First-principles data

h-BN monolayer, free-standing, with a 21.8° tilt grain boundary of 5- and 7-membered rings with like-atom N-N bonds, and one Zr atom, where the adatom comes to rest after approaching the upper face by r2SCAN+rVV10 -> Bader charge on the Zr atom 0.42 e, Hirshfeld spin population of Zr, N↑ − N↓ 3.09 Bohr magnetons, total spin moment M_tot 4 Bohr magnetons, closest Zr–N distance 2.54 angstrom, closest Zr–B distance 2.60 angstrom